First-principles data

| crystal | symmetry | system | measured | functional | result |
|---|---|---|---|---|---|
| Sr$_2$Bi$_2$O$_7$ | Imma, No. 74 | - | - | r2SCAN | lattice constant a 7.830 Å; lattice constant b 10.83 Å; lattice constant c 7.910 Å; density 6.983 g/cm³; mean distance to the nearest neighbour 2.160 Å |
| Ba$_3$ZnSe$_4$ | R$\bar{3}$c, No. 167 | - | - | r2SCAN | lattice constant a 9.596 Å; lattice constant c 19.72 Å; density 5.026 g/cm³; mean distance to the nearest neighbour 2.858 Å; shortest distance from Ba to its first shell of neighbours 3.358 Å; longest distance from Ba to its first shell of neighbours 3.392 Å |
| Hf2TaGe6 | C222 | - | - | r2SCAN | lattice constant a 5.036 Å; lattice constant b 8.775 Å; lattice constant c 6.919 Å; density 10.58 g/cm³; mean distance to the nearest neighbour 2.705 Å |
| Sc$_2$Se$_3$ | R$\bar{3}$, No. 148 | - | Sc2Se3 (Sc2S3 type, orthorhombic, Fddd): density 4.55 g/cm³ (298 K) | r2SCAN | lattice constant a 6.697 Å; lattice constant c 19.12 Å; density 4.385 g/cm³; mean distance to the nearest neighbour 2.681 Å |
| Pt2CoAl3 | P4/mmm | - | - | r2SCAN | lattice constant a 2.822 Å; lattice constant c 10.03 Å; density 11.01 g/cm³; mean distance to the nearest neighbour 2.566 Å |
| CaHfN2 | R-3m | P2/m order | - | r2SCAN | lattice constant a 3.373 Å; lattice constant c 16.12 Å; density 7.894 g/cm³; mean distance to the nearest neighbour 2.293 Å |
| MgIrLi$_2$ | I4/mmm, No. 139 | - | - | PBEsol | lattice constant a 3.825 Å; density 6.588 g/cm³; mean distance to the nearest neighbour 2.705 Å; shortest distance from Ir to another atom 2.705 Å |
| Rh$_6$Pt | C2/m, No. 12 | - | - | r2SCAN | lattice constant a 8.540 Å; lattice constant b 3.819 Å; lattice constant c 6.045 Å; density 13.83 g/cm³; mean distance to the nearest neighbour 2.673 Å; β of the conventional cell 98.14 ° |